According to r2SCAN+rVV10, the etch step (*Ge)2(*GeH)GeH + NH3(g) → (*Ge)2GeH(NH2) + *GeH2 (NH3 breaking the Ge-Ge dimer bond) on H-Ge(100) surface (2×1, 1 H on each dimer atom) (1.28 nm² slab model) (remark: its k-points omit Γ, so the gap may be too wide) has a highest occupied level of the slab (before the step, relative to vacuum) of -4.92 eV and a lowest unoccupied level of the slab (before the step, relative to vacuum) of -3.54 eV.
According to RPBE//rev-vdW-DF2, Al(C2H5)I2(a) → AlI2(a) + C2H5(a), Al3Sc(111), Al/Sc termination has an activation barrier from the adsorbed reactant of 1.21 eV and an energy of the transition state relative to the gas-phase reactant of 0.11 eV.
According to HSE06 on r2SCAN geometries, an O atom (bonded to 1 In and 3 Zn; 3.22 Å from the defect) at interstitial H (charge +1; as a hydroxyl; nearest metals Ga at 2.5 Å, Zn at 2.5 Å, Zn at 2.7 Å, Ga at 2.7 Å and Ga at 2.8 Å) in InGaZnO4 in the amorphous state (remark: such values missed their lab check; a learned potential made the glass; includes a lasting rearrangement of the glass) has a quadrupole coupling C_Q of ¹⁷O of -2.82 MHz.
According to PBEsol, Hf0.5Zr0.5O2:Sm (Pca2₁, 18.8% cation-site substitution, 4.69% of O sites vacant for charge balance) (0 GPa, Hf13Zr13Sm6O61 quasirandom supercell, single configuration, single domain, 1-axis on the long axis, 3-axis on the polarization vector as defined from cubic fluorite) (remark: not checked against measurements; the polar phase is strongly distorted; a more distorted form of the stress-free polar phase is lower) has an elastic constant C44 of 58 GPa, an elastic constant C55 of 62 GPa and an elastic constant C66 of 75 GPa.
According to r2SCAN+rVV10//rev-vdW-DF2, Ti(cyclo[CCHCHCHCH])Cl3 adsorbed on N/Ti-terminated TiN(100) (remark: the same calculation in rev-vdW-DF2 missed its lab check) has a formation energy (against Ti(s), CH4(g), HCl(g) and H2(g)) of -1.54 eV.
According to HISS, C on Si's site with added H near the interface of SiO2 on the polar faces of 4H-SiC (3.2 Å into the 4H-SiC from interface 1, the Si face, (0001), of 4H-SiC against SiO2) (remark: one site in one model; the passivant doesn't stay bonded at the defect; the same calculation in HSE06 missed its lab check) has a transition level above valence band of 4H-SiC (+1/0) of 1.72 eV and a transition level above valence band of 4H-SiC (0/-1) of 2.60 eV.
At the HSE06 level, a silicon dangling bond back-bonded to three oxygen atoms near the interface of SiO2 with Si0.75Ge0.25(001) coherently strained to Si (3.6 Å into the amorphous SiO2 from interface 2, total charge 0, reaction: Si-H + HF → Si-F + H2) (remark: one path at one site in one model; the products have a lower arrangement; not checked against measurements) shows an energy of the final state relative to the neutral passivated site alone and HF in the gas of -1.16 eV.
According to G₀W₀@r2SCAN + r2SCAN relaxation energies, Cl on P's site in zinc-blende BP in F-43m (remark: not converged with the cell's size; not checked against measurements) has a transition level above valence band (+2/+1) of 0.82 eV and a transition level above valence band (+1/0) of 1.60 eV.
According to ωB97M-V/SMD//B3LYP-D4 with no outer waters, the aqueous reaction of [Cu(H2O)4]⁺ with C2H3N3 to form [Cu(C2H3N3)(H2O)2]⁺ and 2 H2O (ligand, in any protonation state: 1,2,4-triazole) (remark: this method missed its lab check; the method's mean absolute error on like measurements is 8.1 log units) has a log10 of the binding constant at 25 °C of 5.1 and a standard Gibbs energy of reaction at 25 °C of -28.9 kJ/mol.
At the HSE06 ΔSCF on r2SCAN+rVV10 geometries level, an N atom (in C8H14HfNO; bonded to 2 C and Hf) of the adsorbed product of the step O-Hf(C5H5)(NMe2)2* + MeOH → O-Hf(C5H5)(NMe2)(OMe)* + HNMe2 (earlier: HfCp(NMe2)3 binds at O-H and loses NMe2 as HNMe2) on (101) surface of α-cristobalite SiO2 with a single-silanol density of 4.9 nm⁻² (0.61 nm⁻² coverage) (remark: its lab check passed, but had no case like this; the product may have lower forms) shows a core-level N 1s binding energy (from the vacuum level of the adsorbate-free surface, calibrated to one measured line) of 403.22 eV.
At the BEEF-vdW on rescaled rev-vdW-DF2 geometries level, substitutional Cl at the Ti site 0.2 Å below the Si/Ti-terminated Ti5Si3(0001) surface (Cl displaced from the lattice site after relaxation) (remark: the same calculation in rev-vdW-DF2 missed its lab check on pure metals) shows a substitution energy (Cl taken from gaseous HCl minus ½ H2, Ti returned to solid Ti) of -0.49 eV.
At the r2SCAN+rVV10 level, a freestanding ZnO thin film with (0001) orientation and 3 cation layers derived from the wurtzite structure (P63mc) (2×2 supercell, 2 OH⁻ adsorbed on the positive surface and as many H⁺ on the negative surface per 36 Å² cell) (remark: not checked against measurements) shows a mean cation Bader charge in cation layer 1 (counted from the polarization's positive face) of 1.29 e, a mean cation Bader charge in cation layer 2 (counted from the polarization's positive face) of 1.27 e and a mean cation Bader charge in cation layer 3 (counted from the polarization's positive face) of 1.26 e.
According to PBEsol on rescaled r2SCAN geometries, an unsupported nanowire of diameter 1.69 nm with its axis along [110], made of Ir in Fm-3m (periodic cell containing 43 atoms) has a density of states at the Fermi level of 1.22 states/(eV atom).
At the r2SCAN+rVV10//rev-vdW-DF2 level, CH2CC* + O* -> CHCC* + OH* on Mo (111) (remark: the same calculation in rev-vdW-DF2 missed its lab check) shows an activation barrier from the separately adsorbed reactants of 1.30 eV.
According to PBEsol + defect scattering theory, the point defect N_i in W in Im-3m (remark: spin-orbit coupling would change it) has a residual resistivity in the dilute limit of 7.67 μΩ cm per at.%.
At the LAK + Boltzmann transport with a constant mean free path level, Al5 Ni2 Zr1 in I4/mmm (crystal structure from r2SCAN) (remark: the same calculation in r2SCAN missed its lab check; so anisotropic that a polycrystal's value can lie far from the mean) shows an apparent carrier density from the size of the mean Hall coefficient at 295 K of 2.77 ×10²² cm⁻³ and a Hall mobility at 295 K per nm of mean free path of 1.33 cm²/(V s).
According to transition-state theory with Eckart tunneling on PW6B95-D3(BJ)//ωB97X-D3(BJ), the gas-phase formation of Ta(HCOO)F4 and HF from TaF5 and HCOOH by protonolysis (remark: the same calculation in ωB97M-V missed its lab check on rates; overstated, as the saddle lies below the reactants) has a log10 of the rate constant in cm³ molecule⁻¹ s⁻¹ (100 °C, high-pressure limit) of -14.2, a log10 of the rate constant in cm³ molecule⁻¹ s⁻¹ (200 °C, high-pressure limit) of -14.3, a log10 of the rate constant in cm³ molecule⁻¹ s⁻¹ (300 °C, high-pressure limit) of -14.3 and a log10 of the rate constant in cm³ molecule⁻¹ s⁻¹ (400 °C, high-pressure limit) of -14.3.
According to RPA@PBEsol//r2SCAN+rVV10, acetic acid adsorbed on hydroxylated monoclinic HfO2(-111), with 2.3 terminal OH and 2.3 bridging OH per nm² (coverage 0.76 per nm², intact) (remark: not checked against measurements; at best metastable, as a reacted form is lower in r2SCAN+rVV10) has an adsorption energy (negative if bound) of -1.43 eV.
At the ωB97M(2)//PBE0-D3(BJ) level, the gas-phase reaction CoMe(CO)4 → Co(CO)4 + Me (remark: far from the other functionals) shows a bond dissociation enthalpy at 298 K of 231.1 kJ/mol.
According to r2SCAN on HSE06 geometries, the point defect Sb_N in Ga1 N1 (charge +2, spin 1, about C1 symmetry, nucleus: Ga with 3 N at 1.89 to 1.92 Å and 1 Sb at 2.47 Å, 2.47 Å from the atom with the most spin) (remark: the ground state is unsure) has a quadrupole coupling eQVzz/h of ⁶⁹Ga of 41.6 MHz and a net spin on the atom (in its Voronoi cell) of 0.059 electrons.
At the binary-encounter-Bethe (BEB) theory on Hartree-Fock orbitals with an ωB97M-V threshold level, gaseous MoCl(CO)5 (name: pentacarbonylchloromolybdenum) (remark: not checked against measurements; Hartree-Fock's electronic state may differ from DFT's) shows a total electron-impact ionization cross section at 70 eV of 19.8 Å², a total electron-impact ionization cross section at 100 eV of 20.0 Å², a total electron-impact ionization cross section at 200 eV of 16.8 Å², a total electron-impact ionization cross section at 500 eV of 10.4 Å² and a total electron-impact ionization cross section at 1000 eV of 6.42 Å².
According to r2SCAN+rVV10, a ferroelectric Pca2_1 Hf0.5Zr0.5O2(001) film sandwiched between Mo(110) electrodes under short-circuit conditions (8 cation planes thick, ordered alloy, bcc Mo strained to fit the film, abrupt single-domain model, polarization counted from cubic fluorite, with 1/2 O added and 1/2 H added for each outermost cation at its top interface, polarized away from the top interface, planes counted from the interface that the polarization points away from) (remark: not checked against measurements) has a density of states at the Fermi level in cation plane 1 of 0.028 per eV per cation, a density of states at the Fermi level in cation plane 2 of 0.0017 per eV per cation, a density of states at the Fermi level in cation plane 3 of 0.00012 per eV per cation, a density of states at the Fermi level in cation plane 4 of 1e-05 per eV per cation, a density of states at the Fermi level in cation plane 5 of 4.3e-05 per eV per cation and a density of states at the Fermi level in cation plane 6 of 0.00060 per eV per cation.
At the HSE06-D3(BJ)//r2SCAN+rVV10 with a ωB97M-V cluster correction level, the reaction SiH4(g) → SiH3* + H* (dissociative adsorption) at the two atoms of one dimer (bare Si and bare Si) on otherwise hydrogen-terminated Si(001) 2x1 surface (lateral cell area of 2.36 nm²) (remark: r2SCAN+rVV10 missed its lab check on barriers) shows an activation barrier (from the adsorbed state) of 0.33 eV, a transition-state energy (relative to the separated reactants) of -0.03 eV, a reverse barrier of 2.35 eV and an overall barrier (largest rise from any state to a later one) of 0.33 eV.
According to TASK, Ni2NbAl in Fm-3m (remark: not checked against measurements; the lattice has imaginary phonons at 295 K in one or more functionals) has a ballistic conductance per area (across the (001) plane) of 0.563 ×10¹⁵ S/m², a ballistic conductance per area (across the (110) plane) of 0.594 ×10¹⁵ S/m², a ballistic conductance per area (across the (111) plane) of 0.620 ×10¹⁵ S/m² and a ballistic conductance per area (mean over all planes) of 0.596 ×10¹⁵ S/m².
According to r2SCAN+rVV10, (Zn, Ge)-codoped w-GaN with Zn on 8.33% and Ge on 8.33% of cation sites (zero stress, one Ga40Zn4Ge4N48 special quasirandom structure (SQS)) (remark: not checked against measurements) has an electromechanical coupling kt² of 1.5 %.
According to scalar-relativistic Hartree-Fock, a neutral Sc atom interacting with a neutral Sb atom in vacuum (pair energy minus the sum of the isolated-atom energies, lowest state found) (remark: not checked against measurements) has an interaction energy (0.6 Å apart) of 1048.2 eV, an interaction energy (0.7 Å apart) of 616.2 eV, an interaction energy (0.8 Å apart) of 387.0 eV, an interaction energy (0.9 Å apart) of 256.0 eV, an interaction energy (1 Å apart) of 174.7 eV and an interaction energy (1.1 Å apart) of 120.6 eV.
At the LAK on r2SCAN geometries level, an O atom (bonded to 1 In, 1 Ga and 1 Zn; 2.18 Å from the defect) at interstitial H (charge +1; as a hydroxyl; nearest metals Ga at 2.3 Å, Zn at 2.4 Å, Ga at 2.5 Å, Ga at 2.9 Å and In at 3.3 Å) in amorphous In-Ga-Zn oxide (In:Ga:Zn = 2:1:2) (remark: such values missed their lab check; a learned potential made the glass; includes a lasting rearrangement of the glass) shows a quadrupole coupling C_Q of ¹⁷O of 4.79 MHz.
According to PBEsol, amorphous-phase Ir65B35 (formed by rapid cooling of the melt) (remark: a learned potential made the glass) has a typical distance from B to the nearest B of 2.47 Å, a typical distance from B to the nearest Ir of 2.10 Å and a typical distance from Ir to the nearest Ir of 2.65 Å.
At the r2SCAN + harmonic transition-state theory level, an added chlorine atom in amorphous Ru50Ta50 (averaged over structural models, excluding tunneling) (remark: not checked against measurements; a site's energy may be too low, if the glass itself settled; an unconverged hop may be higher; for H in metallic glasses such barriers are mostly above the measured ones; a learned potential made the glass; may be off by several orders of magnitude) shows a log10 of the diffusivity in m²/s (25 °C) of -44.2, a log10 of the diffusivity in m²/s (100 °C) of -36.7 and a log10 of the diffusivity in m²/s (400 °C) of -23.4.
At the LDA on r2SCAN+rVV10 geometries level, a hydrogen ion (proton) bound to O at the 180° ferroelectric domain wall on (110) in polar orthorhombic (Pca2₁) HfO2 (with the tetragonal pattern reversed and the polar layers in register, charge +1, defect at (0.25, 0.75, 0.25) of the non-polar parent's cell, 3-fold O site, one defect per 73 Å² of wall, wall moving with oxygen crossing the cation plane) (remark: not checked against measurements; depends on the cell's width) shows a barrier for the same area of wall without the defect of 0.271 eV.
According to CCSD(T)//ωB97X-D3(BJ), the gas-phase dissociative ionization e⁻ + iPrOH → OiPr + H⁺ + 2 e⁻ (parent molecule: isopropanol) has a thermochemical threshold energy at 0 K of 18.10 eV.
At the r2SCAN level, an H atom (neighbours Zn at 1.66 Å (which has 3 O), In at 1.82 Å (4 O); nearest O at 2.37 and 2.72 Å) at an O vacancy holding one H (charge -1; as H on metal; the missing O was bonded to 3 In and 1 Zn; nearest metals Ga at 1.6 Å, In at 1.7 Å, In at 2.4 Å, Zn at 3.0 Å and In at 3.6 Å) in amorphous indium gallium zinc oxide with an atomic ratio of In:Ga:Zn = 2:1:1 (remark: such values missed their lab check, which had only other elements; a learned potential made the glass; metals trap two of the electrons, and in HSE06 such forms are almost never as stable as charge +1) shows a quadrupole coupling C_Q of ²H of 0.063 MHz and a field-gradient asymmetry η of 0.44.